DFT results

MgAg7 (Fm-3m) was studied in r2SCAN, where its average Bader volume of Mg equals 6.3 Å3 and its average Bader volume of Ag equals 19.0 Å3.
C9H8N2O2S (P21) was studied in r²SCAN+rVV10, where its average Bader volume of C equals 9.5 Å3, its average Bader volume of H equals 6.0 Å3, its average Bader volume of O equals 13.3 Å3, its average Bader volume of N equals 13.1 Å3 and its average Bader volume of S equals 33.5 Å3.
ScAl3 (scandium trialuminide) (I4/mmm, No. 139) was studied in r2SCAN, where its average Bader volume of Sc equals 11.6 Å3 and its average Bader volume of Al equals 19.2 Å3.
PrZnGa (P63/mmc, No. 194) was studied in r2SCAN, where its average Bader volume of Pr equals 22.2 Å3, its average Bader volume of Zn equals 20.1 Å3 and its average Bader volume of Ga equals 25.0 Å3.